[DFT-PBEsol] Ge4SSe2Te (P4/mmm): formation enthalpy = -0.2 eV/atom
[DFT-r2SCAN] Bi₃Cu₃Te₅Se (Cm, No. 8): formation enthalpy = -0.1 eV/atom
[SevenNet-0 (machine-learned potential)] ordered Sn₀.₇₅Si₀.₂₅ (I4̄2d, No. 122): formation enthalpy = 0.2 eV/atom
[DFT-r2SCAN] cubic Na₃SbS₄: formation enthalpy = -0.9 eV/atom
[RPA@r2SCAN] B₄N₃P (Amm2, No. 38): formation enthalpy = -0.6 eV/atom
[AM05] ordered CoSi₀.₅Ge₀.₅ (P2₁, No. 4) (remark: doubtful: it includes the strain energy of another functional's geometry): formation enthalpy = -0.5 eV/atom
[DFT-PBEsol] Al₄SiS₄ (Cc, No. 9): formation enthalpy = -0.4 eV/atom
[DFT-PBEsol] Ge₃Si₄C₃ (R3m, No. 160): formation enthalpy = 0.4 eV/atom